First-principles data

TASK predicts that Ga_Hf point defect close to the interface of amorphous HfO2 on amorphous InGa3Zn2O8 (2.6 Å into the amorphous HfO2 from interface 2, at a site bonded to 6 O) (remark: one site in one model; shallow levels aren't counted) has a stable charge q between the valence and conduction band edges of a-InGa3Zn2O8 of -1 e.